DFT results

When a neutral vacancy on the Hf sublattice (site 1 of 3) in Hf2Se3 [R-3] (supercell size: 30 atoms) is calculated with r²SCAN-L, the near-Fermi-level density of states (DOS, window half-width ≈ 0.4 eV) is 0.390 states/eV per atom.
We ran PBEsol on an Al substitutional on Fe in Ga2Pt4FeMn [P4/mmm] (1-in-4 replacement) and found that its near-Fermi-level density of states (DOS, window half-width ≈ 0.4 eV) is 0.495 states/eV per atom, its spin polarization around the Fermi energy is -45.86 %, its M_tot per cell is 26.05 Bohr magnetons and its largest local spin magnetic moment μ_spin is 3.681 Bohr magnetons.
When V substituting for In in In [I4/mmm] (1 in 32) is calculated with r2SCAN, the near-Fermi-level density of states (DOS, window half-width ≈ 0.4 eV) is 0.450 states/eV per atom, the spin polarization around the Fermi energy is 7.38 %, the M_tot per cell is 3.198 Bohr magnetons and the largest local spin magnetic moment μ_spin is 3.163 Bohr magnetons.
When 4H-NbSe2 [P-6m2] is calculated with BEEF-vdW, the near-Fermi-level density of states (DOS, window half-width ≈ 0.4 eV) is 0.742 states/eV per atom.
We ran r2SCAN on Al6CoRh3Ru2 [I4/mmm] (remark: doubtful) and found that its near-Fermi-level density of states (DOS, window half-width ≈ 0.4 eV) is 0.259 states/eV per atom.
When AuCuO2 [P2_1/m] is calculated with BEEF-vdW, the near-Fermi-level density of states (DOS, window half-width ≈ 0.4 eV) is 0.425 states/eV per atom.
When a Cd substitutional on Mg (site 2 of 3) in Sn3GaMg4Ba2 [C222] (1-in-12 replacement) is calculated with r²SCAN+SOC, the near-Fermi-level density of states (DOS, window half-width ≈ 0.4 eV) is 0.325 states/eV per atom.
We ran r²SCAN+SOC on a Ge substitutional on Al in AlZn2Pt [P6_3/mmc] (1-in-8 replacement) and found that its near-Fermi-level density of states (DOS, window half-width ≈ 0.4 eV) is 0.196 states/eV per atom.
We ran PBEsol on a neutral vacancy on the Ge sublattice in PtY8Ge3Te4 [R-3m] (supercell size: 32 atoms) and found that its near-Fermi-level density of states (DOS, window half-width ≈ 0.4 eV) is 0.504 states/eV per atom.
We ran SCAN+rVV10 on Al2NiPd3Zr2 [P3m1] and found that its near-Fermi-level density of states (DOS, window half-width ≈ 0.4 eV) is 0.527 states/eV per atom.
When an Al substitutional on Si in NiHf6Si2 [P-62m] (1-in-6 replacement) is calculated with SG4, the near-Fermi-level density of states (DOS, window half-width ≈ 0.4 eV) is 0.871 states/eV per atom.
We ran HSE06 on Zr3C2S [P6_3/mmc] and found that its near-Fermi-level density of states (DOS, window half-width ≈ 0.4 eV) is 0.171 states/eV per atom.
We ran r²SCAN+SOC on ordered Ge1.5Si3.5C [Cm] and found that its near-Fermi-level density of states (DOS, window half-width ≈ 0.4 eV) is 0.050 states/eV per atom.
When a Ga substitutional on Pt (next to 2 Co, 4 Fe, 2 Ni and 4 Pt) in Ni5Pt5Co2Fe4 [Amm2] (1-in-10 replacement) is calculated with r²SCAN+rVV10, the near-Fermi-level density of states (DOS, window half-width ≈ 0.4 eV) is 0.557 states/eV per atom, the spin polarization around the Fermi energy is -46.79 %, the M_tot per cell is 43.13 Bohr magnetons and the largest local spin magnetic moment μ_spin is 3.337 Bohr magnetons.
When a neutral Zn vacancy in ZrRhZnIn [F-43m] (32-atom cell) is calculated with AM05, the near-Fermi-level density of states (DOS, window half-width ≈ 0.4 eV) is 0.518 states/eV per atom.
When ordered Hf0.5Zr0.5V2 [F-43m] is calculated with rev-vdW-DF2, the near-Fermi-level density of states (DOS, window half-width ≈ 0.4 eV) is 1.853 states/eV per atom.